r2SCAN meta-GGA predicts that an O atom (bonded to 2 In, 1 Ga and 1 Zn; 3.62 Å from the defect) at interstitial H (charge +1; as a hydroxyl; nearest metals In at 2.5 Å, In at 2.6 Å, Ga at 2.6 Å, Zn at 2.7 Å and In at 2.7 Å) in amorphous In-Ga-Zn-O (In:Ga:Zn = 2:1:3) (remark: such values missed their lab check; a learned potential made the glass) has a ¹⁷O quadrupolar coupling constant C_Q of 2.30 MHz and an asymmetry parameter of the nuclear quadrupole interaction of 0.50.
r2SCAN+rVV10 gives the reaction O-BBr2* + H2O → O-BBr(OH)* + HBr (co-reactant's ligand exchange; following O-H* + BBr3 → O-BBr2* + HBr; the grafted B is bonded to one O of the surface) on α-cristobalite SiO2(101) at a hydroxyl coverage of 4.9 nm⁻² (one OH per silanol Si) (1.63 nm² supercell) an E_HOMO − E_vac of the slab before the reaction step of -7.58 eV, a position of the initial slab's lowest empty electronic state relative to E_vac of -1.72 eV and a change in the supercell dipole moment along the outward surface normal from the pre-reaction surface to the TS of -0.27 e Å.
r2SCAN meta-GGA gives a titanium–scandium defect pair (TiHf–ScHf) in m-HfO2 (charge state -1) an atoms-in-molecules (AIM) charge of one oxygen atom 0.6 Å from the defect's center of -1.20 e, an atoms-in-molecules (AIM) charge of one oxygen atom 2.3 Å from the defect's center of -1.25 e, a net Bader charge of one oxygen atom located 2.4 Å from the center of the defect, for the lower-valued of 2 kinds of site there of -1.35 e, a net Bader charge of one oxygen atom located 2.4 Å from the center of the defect, for the higher-valued of 2 kinds of site there of -1.24 e, an atoms-in-molecules (AIM) charge of one oxygen atom 2.8 Å from the defect's center of -1.29 e and a net Bader charge of one oxygen atom located 2.9 Å from the center of the defect, for the lower-valued of 2 kinds of site there of -1.35 e.
r2SCAN+rVV10 predicts that the band of the C-C stretch of CH3 bonded to C (mixed with the N-C stretch of CH2 bonded to C and N; N-C stretch of CH3 bonded to N; the 2nd highest in wavenumber of 3 such; one mode per cell) at the reacting site after the step Hf(NEtMe)4 → Hf(NEtMe)3* + NEtMe* on clean Si(100)-p(2×2) with buckled dimers (cell area 1.2 nm²) (remark: the product may have lower forms) has an ω_harm of 1000 cm^-1.
PBEsol ΔSCF on HSE06 geometries gives an O atom (bonded to 2 Si at 1.65 to 1.66 Å with an angle of 142°; 5.8 Å from the defect's centre; 0.1 Å into the Si from the Si/SiO2 interface at the channel's upper face) at interstitial H (charge 0; spin moment 1 μB; 1.4 Å into the amorphous SiO2 from the Si/SiO2 interface at the channel's upper face) in a stack of HfO2/SiO2 on Si(001) (remark: atoms' shifts narrowly missed their lab check; one small model of the interface; includes this model's interface dipole) an initial-state part of the O 1s shift relative to the mean line inside the amorphous SiO2 on the channel's upper face without the defect of 0.07 eV and an O 1s shift, final-state (screening) part, relative to the mean line inside the defect-free amorphous SiO2 on the upper face of the channel of -1.08 eV.
HSE06 hybrid DFT gives a magnesium–carbon defect pair (MgSi–CSi) in 4H-SiC (4H polytype, charge +1, spin 3/2, on the hexagonal site of Si and the quasi-cubic site of Si, about Cs symmetry, nucleus: C with 3 Si at 1.85 to 1.86 Å and 1 Mg at 2.13 Å, 3.15 Å from the atom with the most spin, mean of 2 alike) an A(¹³C) principal value (smallest in magnitude) of -0.18 MHz, a ¹³C hyperfine principal value A2 (intermediate in magnitude) of 1.14 MHz, a largest-magnitude principal component of the carbon-13 HFC tensor of 41.5 MHz and a core-polarization correction to the ¹³C Fermi-contact hyperfine coupling of -16.4 MHz.
RPBE on r2SCAN+rVV10 geometries gives the Mo(110)/w-Al0.67Sc0.33N(0001)/Mo(110) capacitor in short circuit (8 cation planes thick, ordered alloy with zigzag chains of the rarer cation, bcc Mo strained to fit the film, abrupt single-domain model, with Nb in place of the metal of the electrode's first plane at its top interface, polarized away from the top interface) (remark: the same calculation in HSE06 missed its lab check) an n-type Schottky barrier with polarisation pointing away from the interface of 0.59 eV, an electron SBH at the interface on the head side of the polarization vector of 1.30 eV, a p-type SBH (polarization away from the interface) of 2.43 eV and a hole Schottky barrier height with polarization pointing toward the interface of 1.71 eV.
HSE06-D3(BJ)//r2SCAN+rVV10 gives the reaction Cu* + Cl* + NH3(g) → Cu vacancy + CuCl(NH3)(g) at a top Cu atom (originally bonded to 3 Cl) on CuCl(110) (1.60 nm² surface cell) (remark: not checked against measurements; the whole slab distorted, so it may not be the real surface) an overall reaction energy per atom removed of 1.08 eV.
r2SCAN+rVV10//rev-vdW-DF2 predicts that SiH2Cl2 adsorbed on Ni/Si-terminated NiSi(111) precovered with 1.9 dmap per nm² (1.54 nm² cell, dmap: 1-dimethylamino-2-propoxide) (remark: the same calculation in rev-vdW-DF2 missed its lab check on clean surfaces; an adsorbed state may be short-lived; only a state on top of the layer, and a chemisorbed one may have been missed; the layer has a lower arrangement that the search missed) has an adsorption energy ΔE_ads (exothermic negative) of -0.34 eV.
HSE06 ΔSCF on r2SCAN geometries predicts that Cl on S's site next to P on S's site in 2H-MoS2 (P63/mmc) (2H polytype, at the measured lattice, charge 0, atom: Cl with 3 Mo at 2.46 Å, part of the defect) (remark: such values missed their lab check, which had only other elements) has a Cl 2p core-level shift with respect to Cl_S in the +1 charge state of -0.43 eV.
r2SCAN with half a core hole predicts that an O atom (neighbours Zn at 1.96 Å (which has 4 O), In at 2.02 Å (4 O), In at 2.08 Å (5 O)) in amorphous In-Ga-Zn oxide (In:Ga:Zn = 2:3:1) (defect-free, quenched sample 7, 1 eV broadening, energy scale calibrated to ZnO's measured peak) (remark: not checked against measurements; a learned potential made the glass) has a cross section at the 1st of 5 maxima in the O K-edge NEXAFS spectrum of 0.89 Mb, an oxygen K-edge photoabsorption cross section at peak 2 of 5 of 0.85 Mb, an absolute height of the 3rd of 5 oxygen K-edge absorption peaks of 0.94 Mb, an O K-edge absorption cross section at the 4th of 5 peaks of 0.72 Mb and an O K-edge absorption cross section at the 5th of 5 peaks of 0.44 Mb.
ωB97M-V//ωB97X-D3(BJ) predicts that the gas-phase dissociation Cu(OH)(iPr-amd) → Cu(iPr-amd) + OH (iPr-amd: N,N'-diisopropylacetamidinato) (remark: not checked against measurements) has a D_0 of 3.17 eV.
r2SCAN ΔSCF on r2SCAN+rVV10 geometries predicts that a C atom (in C3H9Si; bonded to 3 H and Si, and to Ru of the surface; one of 2 alike) of the adsorbed product of the step SiMe3(NMe2) → SiMe3* + NMe2* on bare Ru(0001) (coverage 0.99 per nm²) (remark: not checked against measurements; the product may have lower forms) has a core-level C 1s binding-energy shift (relative to C bonded to 3 H and Si in gaseous SiMe3(NMe2), after adding the adsorbate-free surface's work function) of -0.85 eV, a C 1s BE shift (initial-state only, adsorbate-free surface WF added, vs. C bound to 3 H and Si in TMSDMA gas) of 1.98 eV and a final-state term of ΔEB(C 1s) relative to C bonded to 3 H and Si in gaseous (CH3)3SiN(CH3)2 (adsorbate-free work function φ added to the surface EB) of -2.83 eV.
LAK on r2SCAN geometries predicts that an O atom (bonded to 3 Ga; 2.90 Å from the defect) at an O vacancy (charge 0; the missing O was bonded to 4 Ga; nearest metals Ga at 1.9 Å, Ga at 1.9 Å, Ga at 2.4 Å, Ga at 2.8 Å and Ga at 3.1 Å) in non-crystalline In-Ga oxide of metal composition In:Ga = 1:5 (remark: such values missed their lab check; a learned potential made the glass; includes a lasting rearrangement of the glass) has a ¹⁷O quadrupolar coupling constant C_Q of 6.34 MHz.
rev-vdW-DF2 predicts that CH3CHI adsorbed on Ir(111) precovered with hexafluoroacetylacetonate at 1.9 per nm² (1.61 nm² cell, hfac: hexafluoroacetylacetonate) (remark: this method missed its lab check on clean surfaces) has an E_form (ref. CH4(g), HI(g), H2(g)) of 0.61 eV.
PBEsol on HSE06 geometries gives strontium at the hafnium position (SrHf) in HfZrO4 (Pc, #7) (polar orthorhombic phase, Hf and Zr in alternate (001) planes, charge -1, spin 1/2, about C1 symmetry, nucleus: Hf with 7 O at 2.03 to 2.26 Å, 2.08 Å from the atom with the most spin) (remark: this charge is never the stable one; the isotropic part lacks core polarization) an isotropic hyperfine coupling constant of ¹⁷⁷Hf of -18.3 MHz and a ¹⁷⁷Hf dipolar HFC A_dip (A∥ = A_iso + 2A_dip) of -0.73 MHz.
RPBE//r2SCAN+rVV10 gives the reaction N(surface) + 2 H2O(g) → 2 O(surface) + NH3(g) + 1/2 H2(g) on initially bare ZrN(100), after replacing 2.4 N per nm² by 2 O each (0.84 nm² surface cell) (remark: not checked against measurements; a rebuilt layer, which a real surface needn't reach) a coverage-averaged reaction energy, 0 → this coverage of -1.59 eV and a mean reaction energy between 1.2 nm⁻² and this coverage of -1.92 eV.
DFT (PBEsol) gives randomly placed Sb atoms on Al sites in NiAl (Pm-3m) (2.8 per 100 lattice sites, or 6% of the Al sites) a closest Sb···Sb contact of 3.09 angstrom, a smallest separation between any antimony atom and its nearest aluminum neighbour of 2.82 angstrom, a smallest separation between any antimony atom and its nearest nickel neighbour of 2.50 angstrom, a closest Al···Al contact of 2.75 angstrom, a smallest separation between any aluminum atom and its nearest nickel neighbour of 2.39 angstrom and a closest Ni···Ni contact of 2.71 angstrom.
r2SCAN (VASP) predicts that Si substituting for Ag at the (111) coherent twin boundary in Ag (Fm-3m, #225) has a relaxation volume Ω_rel in the bulk-like region distant from the fault of -8.0 Å3.
PBEsol (partly with r2SCAN force constants) + T-matrix predicts that interstitial B in wurtzite GaN (P63mc) (charge +1) (remark: not checked against measurements; the defect's scattering is probably a little low; a charged defect's resonance can depend on the cell's size) has a lowest phonon scattering resonance frequency (sharp or broad) from phase-shift analysis of 3.8 THz.
ωB97M-V/SMD//B3LYP-D4 predicts that the second transition state in the aqueous oxidation of the Si-Si bond of Si(SiH3)2F-SiH3 (a cluster model of silicon) by H2O2 with HF (3 further explicit waters, etchant at 1 mol/L, its parts already together, multistep oxidation; at this point: Si-O forms, Si-Si breaks, O-O breaks and 3 H transfers) has a Si–Si(leaving group) Wiberg bond index of 0.77, an intrinsic atomic orbital (IAO) charge on the Si center of 0.69 e and an IAO-derived partial atomic charge on the Si being displaced of 0.39 e.
PBEsol ΔSCF on r2SCAN+rVV10 geometries gives a C atom (in C5H14NOSn; bonded to 3 H and N; one of 2 alike) of the adsorbed product of the step O-Sn(iPr)(NMe2)2* + H2O → O-Sn(iPr)(NMe2)(OH)* + HNMe2 (earlier: Sn(iPr)(NMe2)3 binds at O-H and loses NMe2 as HNMe2) on hydroxylated (0001) surface of wurtzite ZnO with 5.6 bridging OH groups per nm² (areal coverage of 0.92 per square nanometer) (remark: not checked against measurements; the slab has an unscreened polarization field; the product may have lower forms) a core-level C 1s binding-energy shift (relative to C bonded to 3 H and N in gaseous Sn(iPr)(NMe2)3) of -2.19 eV.
PBEsol on r2SCAN geometries gives tin at the niobium position (SnNb) in Nb2N (P-31m, #162) (rich limits from the elemental reference phases or the onset of spontaneous vacancy formation, neglecting secondary compound phases) (remark: not checked against measurements) a solution energy of Sn under Nb-rich conditions, relative to bulk Sn of 3.13 eV and a solution energy of Sn under N-rich conditions, relative to bulk Sn of 1.52 eV.
TASK predicts that defect complex of an oxygen vacancy and an added nitrogen atom near the a-Al2O3/a-In3GaZn2O8 heterointerface (within non-crystalline Al2O3, 0.4 Å from interface no. 2) (remark: one site in one model; a metastable level in HSE06; the defect moves or rebonds away from this site; includes a wider rearrangement of the stack; the same calculation in HSE06 missed its lab check) has an Et − Ev (+4/+3), a-In3GaZn2O8 of 0.79 eV and an Et − Ev (+3/+2), a-In3GaZn2O8 of 0.42 eV.
r2SCAN+rVV10 predicts that the reaction H2(g) + Cl* → H* + HCl(g) (exchange with a surface group; the molecule's H atom bonds to the surface group's Cl atom, and the rest of the molecule stays on the surface) at a surface In atom on otherwise adsorbate-free InAs(110) surface (neighbouring As site occupied by H, cell area 1.57 nm²) (remark: not checked against measurements) has an E_ads of the unreacted molecule (negative = bound) of -0.11 eV, a reaction energy from separated reactants to separated products of 1.29 eV, a reaction energy ΔE, separated reactants → adsorbed products (before desorption) of 1.05 eV and a product desorption energy of 0.24 eV.
DFT-LDA gives perovskite SrZrO3 with 2 K for Sr and 1 O vacancy per 8 formula units (lowest in energy of the configurations tested, no applied stress, space group Pm, referred to pseudocubic axes a ≤ b ≤ c) (remark: not checked against measurements) an a-axis lattice constant of 4.065 angstrom, a b-axis length of 4.067 angstrom, a c of 4.069 angstrom, a V/f.u. of 67.26 Å3, a mean interoctahedral B–X–B bond angle of 158.8 ° and a largest absolute difference between a cell angle and 90° of 0.2 °.
optB86b-vdW on r2SCAN geometries gives In on Zr's site in ZrSi2 (Cmcm) (rich limits set by the pure elements or spontaneous vacancies, ignoring other compounds) (remark: not checked against measurements) a solution energy of In under Zr-rich conditions, relative to bulk In of 5.07 eV and a solution energy of In under Si-rich conditions, relative to bulk In of 3.06 eV.
HISS + one-dimensional multiphonon theory with HSE06 coupling gives Ti on Si's site next to a vacancy of N in beta-Si3N4 (P63/m) (on the N site with 3 Si neighbours at a mean 1.73 Å, net spin 1 μB at charge 0 and 0 μB at charge -1) (remark: a lower electronic state was found; other routes probably dominate; such values missed their lab check badly, and real capture can be far faster) a direct non-radiative multiphonon capture cross-section for electrons at room temperature, defect initially in charge state 0 of 8.1e-24 cm².
r2SCAN meta-GGA gives the molecular N2 interstitial defect in amorphous GaZnO (Ga/Zn = 2/1) (void-adjacent site average, EF = E_CBM, vs. N2(g)) (remark: a learned potential made the glass; not checked against measurements; without dispersion) a formation energy in charge state 0 of 0.52 eV.
HSE06 on r2SCAN geometries gives an O atom (bonded to 2 Ga and 1 Zn; 3.19 Å from the defect) at an O vacancy (charge +2; the missing O was bonded to 2 Ga and 1 Zn; nearest metals Ga at 2.0 Å, Ga at 2.4 Å, Zn at 2.7 Å, Ga at 3.5 Å and Ga at 3.7 Å) in non-crystalline Ga-Zn oxide of metal composition Ga:Zn = 1:1 (remark: such values missed their lab check; a learned potential made the glass) a ¹⁷O quadrupolar coupling constant C_Q of 6.31 MHz.
r2SCAN+rVV10 predicts that one N2 molecule in amorphous Ga2O3 (at one cell's bottleneck, centred 1.81 Å from the nearest atom of the undisturbed glass, closest contact N to O 2.26 Å) (remark: a learned potential made the glass; bonds of the glass change; for the intact gas, which may also react with the glass; the barrier is only a lower bound for its path) has a distance covered in the barrier-crossing hop of 0.8 angstrom, a maximum net displacement of a glass atom in the jump over the barrier of 0.7 angstrom, a ΔE‡ for that one hop from the shallower to the deeper site (coarser settings) of 0.46 eV and an activation energy for that single hop out of the deeper well (coarser computational settings) of 1.06 eV.
r2SCAN meta-GGA gives W on Ga's site near the interface of amorphous Al2O3 on β-Ga2O3(-201) (7.0 Å into β-Ga2O3 from interface 1) (remark: one site in one model; one charge is only metastable) a (+1/0) charge transition level above the VBM of β-Ga2O3 of 3.25 eV.